Computed values

MgCu2O4 in I41/amd, neutral F interstitial, 28-atom cell
functional: DFT (PBEsol)
total spin magnetic moment of the cell: 0.973 Bohr magnetons
largest local spin magnetic moment μ_spin: 0.269 Bohr magnetons

Ba2LaTaO6 in R-3, Sr substituting for Ta, 1 in 4
functional: N12
total spin magnetic moment of the cell: 3 Bohr magnetons
largest local spin magnetic moment μ_spin: 0.343 Bohr magnetons

Ba3SSe2 in C2/c, substitutional antimony impurity at the sulfur site, 1/6 substitution
functional: DFT (r2SCAN)
total spin magnetic moment of the cell: 1 Bohr magnetons

ScCo4Al in F-43m
functional: hybrid DFT (HSE06)
total spin magnetic moment of the cell: 26.79 Bohr magnetons
largest local spin magnetic moment μ_spin: 1.940 Bohr magnetons

AlTlCu2Se4 in I-42m, substitutional nickel impurity at the copper site, 1/8 substitution
functional: SOGGA11
remark: doubtful: the moment doesn't fit the electron count, so bands are partly filled on this k-mesh
total spin magnetic moment of the cell: 1.305 Bohr magnetons
largest local spin magnetic moment μ_spin: 0.824 Bohr magnetons

PdSiS3 in C2/m, substitutional antimony impurity at the palladium site, 1/6 substitution
functional: PBEsol+SOC
remark: doubtful
total spin magnetic moment of the cell: 0.345 Bohr magnetons
largest local spin magnetic moment μ_spin: 0.153 Bohr magnetons
largest absolute orbital contribution to an atom's magnetic moment: 0.009 Bohr magnetons

D88 pentavanadium trisilicide, substitutional titanium impurity at the vanadium site (15-fold site), 1/20 substitution
functional: DFT (r2SCAN)
remark: doubtful: two programs disagree under PBEsol
total spin magnetic moment of the cell: 0.403 Bohr magnetons

AlCr3Mn2S8 in R-3m, neutral sulfur vacancy defect (next to 1 Al, 2 Cr and 1 Mn), supercell size: 28 atoms
functional: hybrid DFT (HSE06)
total spin magnetic moment of the cell: 2 Bohr magnetons
largest local spin magnetic moment μ_spin: 4.670 Bohr magnetons

Ca3Ga3Si2TaO14 in P321, N substituting for O (next to 1 Ga and 1 Si), 1 in 28
functional: DFT (PBEsol)
total spin magnetic moment of the cell: 1 Bohr magnetons
largest local spin magnetic moment μ_spin: 0.553 Bohr magnetons

Sn4Cu3CaO12 in Im-3, substitutional selenium impurity at the oxygen site, 1/24 substitution
functional: DFT (PBEsol)
total spin magnetic moment of the cell: 5.986 Bohr magnetons
largest local spin magnetic moment μ_spin: 0.606 Bohr magnetons

rock-salt KCl in Fm-3m, neutral Cl vacancy, 32-atom cell
functional: DFT (PBEsol)
total spin magnetic moment of the cell: 1.001 Bohr magnetons
largest local spin magnetic moment μ_spin: 0.010 Bohr magnetons

Ni2CaP2O8 in R-3, substitutional barium impurity at the calcium site, 1/4 substitution
functional: r²SCAN+rVV10
total spin magnetic moment of the cell: 0.000 Bohr magnetons
largest local spin magnetic moment μ_spin: 1.697 Bohr magnetons

Al2In3N3P2 in Cm, neutral indium vacancy defect (site 3 of 3), supercell size: 30 atoms
functional: r²SCAN+D3(BJ)-ATM
total spin magnetic moment of the cell: 1 Bohr magnetons
largest local spin magnetic moment μ_spin: 0.468 Bohr magnetons

YScAl2N4 in P2/m, neutral Y vacancy, 32-atom cell
functional: DFT (r2SCAN)
remark: doubtful: the moment doesn't fit the electron count, so bands are partly filled on this k-mesh
total spin magnetic moment of the cell: 2.536 Bohr magnetons
largest local spin magnetic moment μ_spin: 0.264 Bohr magnetons

CoCuBaF6 in C2, neutral copper self-interstitial, supercell size: 27 atoms
functional: DFT (r2SCAN)
total spin magnetic moment of the cell: 11 Bohr magnetons
largest local spin magnetic moment μ_spin: 2.690 Bohr magnetons

NbCrCa2O6 in P2_1/c, neutral niobium vacancy defect, supercell size: 40 atoms
functional: DFT (PBEsol)
remark: not the ground state
total spin magnetic moment of the cell: 7 Bohr magnetons
largest local spin magnetic moment μ_spin: 1.608 Bohr magnetons

Al3InAs4 in P3m1, neutral aluminum vacancy defect (site 3 of 3), supercell size: 32 atoms
functional: DFT (r2SCAN)
remark: doubtful: the moment doesn't fit the electron count, so bands are partly filled on this k-mesh
total spin magnetic moment of the cell: 1.558 Bohr magnetons
largest local spin magnetic moment μ_spin: 0.194 Bohr magnetons

SnGe5 in P6_3mc, substitutional arsenic impurity at the germanium site (site 4 of 5), 1/40 substitution
functional: hybrid DFT (HSE06)
remark: doubtful
total spin magnetic moment of the cell: 0.500 Bohr magnetons
largest local spin magnetic moment μ_spin: 0.028 Bohr magnetons

SnMg2GeN4 in Pmn2_1, substitutional indium impurity at the tin site, 1/4 substitution
functional: BEEF-vdW
total spin magnetic moment of the cell: 0.999 Bohr magnetons
largest local spin magnetic moment μ_spin: 0.142 Bohr magnetons

MnTiO4 in P2_1/c, neutral oxygen vacancy defect (next to 2 Mn and 1 Ti), supercell size: 36 atoms
functional: DFT (r2SCAN)
total spin magnetic moment of the cell: 0.000 Bohr magnetons
largest local spin magnetic moment μ_spin: 3.194 Bohr magnetons

MnRb2Se2 in Ibam, substitutional iron impurity at the manganese site, 1/6 substitution
functional: BEEF-vdW
remark: not the ground state
total spin magnetic moment of the cell: 29 Bohr magnetons
largest local spin magnetic moment μ_spin: 4.267 Bohr magnetons

GeCu2O4 in C2/c, substitutional lead impurity at the germanium site, 1/4 substitution
functional: BLYP
total spin magnetic moment of the cell: 0.001 Bohr magnetons
largest local spin magnetic moment μ_spin: 0.547 Bohr magnetons

InZnNO in Pmc2_1, neutral indium vacancy defect, supercell size: 32 atoms
functional: DFT (r2SCAN)
total spin magnetic moment of the cell: 2.989 Bohr magnetons
largest local spin magnetic moment μ_spin: 0.773 Bohr magnetons

Ti4V2C3N3 in P4mm, Fe substituting for V (next to 4 C and 2 N), 1 in 8
functional: hybrid DFT (HSE06)
total spin magnetic moment of the cell: 10.41 Bohr magnetons
largest local spin magnetic moment μ_spin: 3.349 Bohr magnetons